Calculated properties

Formula	System	Theory	Remark	Nuclear quadrupole coupling constant C_Q of ⁶⁷Zn [MHz]	Electric field gradient asymmetry parameter
a-InGaZnO4 (cooling rate 270 K/ps)	Zn atom (bonded to 4 O and 1 H; to 4 O without the defect; 2.10 Å from the defect) at interstitial H (charge -1; as H on metal; nearest metals Zn at 1.7 Å, In at 2.0 Å, Zn at 2.1 Å, Ga at 2.7 Å and Ga at 3.4 Å)	r²SCAN	such values missed their lab check; a learned potential made the glass; usually not the lowest form at this charge	-23.2	0.59